DFT results

- GaN in the P63mc structure containing 6.1×10²⁰ antimony impurities per cubic centimeter on 1.39% of the nitrogen lattice positions, without spin-orbit coupling, periodic arrangement of neutral dopant atoms, undoped bulk r2SCAN cell dimensions: LAK on r2SCAN geometries (remark: not checked against measurements; other states lie between the host-like edges) theoretical energy gap between the highest occupied and lowest unoccupied bands of the doped cell on the k-point mesh 1.957 eV
- Si<sub>3</sub>Ge (P-4m2) with a substitutional C concentration of 3.8×10²⁰/cm³ (1.04% of Si lattice sites), ordered alloy, q = 0 dopants in a periodic supercell, 4 Si first neighbours, undoped-host r2SCAN lattice parameters, -42m site symmetry, scalar-relativistic: LAK on r2SCAN geometries (remark: not checked against measurements; another form is close in energy, and other methods may prefer it) theoretical energy gap between the highest occupied and lowest unoccupied bands of the doped cell on the k-point mesh 0.909 eV